First-principles data

r2SCAN+rVV10 predicts that AsLiO6Te in R3 has a mass density of 4.96 g cm⁻³ and a cohesive energy of 4.11 eV atom⁻¹.

DFT-r2SCAN predicts that a (310)-oriented N4OSc5 surface in I4/m has a specific surface energy of 1.39 J/m2.